First-principles data

- an extra O atom in amorphous Ti35Si22N43, in one cell, at the highest saddle of the easiest endless path, with nearby atoms Si 1.70, Ti 1.98, Ti 2.09 Å away, without zero-point energy: r2SCAN (remark: not checked against measurements; a site's energy may be too low, if the glass itself settled; a cell of the glass isn't fully settled; the settled glass's own saddles weren't calculated, which makes the barrier unsure; a most stable site has a host atom moved to another place, and a lower one may have been missed; for H in metallic glasses such barriers are mostly above the measured ones; a learned potential made the glass) activation energy of diffusion 2.53 eV
- Al(CH3)2 adsorbed on Al-terminated Al3Ti(110) precovered with 15.0 F per nm², 1.4 nm² cell: RPBE//rev-vdW-DF2 (remark: the same calculation in rev-vdW-DF2 missed its lab check on clean surfaces; the surface itself rearranges; the layer has a lower arrangement that the search missed; may include a further rebuilding of the surface) formation energy (against Al(s), CH4(g) and H2(g)) 0.36 eV
- N on O's site near the interface of Al2O3 on Al0.25Ga0.75N(0001), 2.9 Å into the amorphous Al2O3 from interface 2, the N face, (000-1), of Al0.25Ga0.75N against Al2O3, at a site bonded to 3 Al: r2SCAN (remark: one site in one model; shallow levels aren't counted; its depth differs with its charge) stable charge with the Fermi level at the VBM of Al0.25Ga0.75N 2 e, stable charge with the Fermi level at the CBM of Al0.25Ga0.75N -1 e
- slab model of the orthorhombic Pca21 ZrO$_2$ (001) surface (free-standing, 6 cation layers), polar axis along c, 1×2 cell of 53 Å² with 2 Dy on Zr sites in the middle layers, 1 O vacancy, and 2 each of OH⁻ added on the positive face and H⁺ on the negative face: LDA on r²SCAN+rVV10 geometries (remark: not checked against measurements; the doped film is only metastable; includes a rearrangement of a face) solution energy (taking up bixbyite Dy2O3 and giving off monoclinic ZrO2) -0.155 eV per Dy